Calculated properties

MnGeSe₃ (space group P2₁/m) / r2SCAN+rVV10 / elastic constant C11: 109 GPa / elastic constant C12: 27.1 GPa / elastic constant C13: 16.3 GPa / elastic constant C22: 112 GPa / elastic constant C23: 16.9 GPa / elastic constant C33: 43.6 GPa